We ran HISS on monoclinic SbSc4Te4 in C2/m (-1% [001] uniaxial strain) and found that its calculated band gap is 0.00 eV.

When CrCo2B4 in Immm is calculated with HISS, the calculated band gap is 0.00 eV.

We ran HSE06+D3 on orthorhombic CO2 in Pbcn and found that its calculated band gap is 8.34 eV.

We ran M08-SO on triclinic ordered Hg0.5Zn0.5Se0.125S0.125Te0.75 in P1 ((001) biaxial strain, ε = +3.6%) and found that its calculated band gap is 1.90 eV.

We ran rev-vdW-DF2 on hexagonal NbS4Se4W3 in P-6m2 and found that its calculated band gap is 0.00 eV.

We ran HISS on GePb2C2Sn in I-4m2 and found that its calculated band gap is 0.00 eV.

When monoclinic AsCdP in C2 is calculated with r2SCANh, the calculated band gap is 1.35 eV.

We ran MS1 on tetragonal As2Cr3O2Sr2 in I4/mmm (FM ordering) and found that its calculated band gap is 0.00 eV.

When orthorhombic Ca2MnO3 in Immm (+2.4% [010] uniaxial strain) is calculated with WC, the calculated band gap is 1.65 eV.

We ran PBEsol+SOC on Lu2ZnSi in P4/mmm and found that its calculated band gap is 0.00 eV.

We ran HISS on hexagonal Al6MnPb2 in P-62m and found that its calculated band gap is 0.00 eV.

When monoclinic C25H23NS in C2 is calculated with HSE06+D3(BJ), the calculated band gap is 2.62 eV.

We ran PBEsol+SOC on tetragonal Fe2Ni9Sn in P4/mmm and found that its calculated band gap is 0.00 eV.

When monoclinic InNbO4 in Cc is calculated with HSE06, the calculated band gap is 4.40 eV.

When BaSr2Lu2O6 in I4/mmm (on the lattice of BaSr2Sc2O6) is calculated with CAM-B3LYP+SOC, the calculated band gap is 6.98 eV.

We ran DD-RSH-CAM on Ga2Al2NP3 in Cm (-1% biaxial strain in the (100) plane) and found that its calculated band gap is 1.07 eV.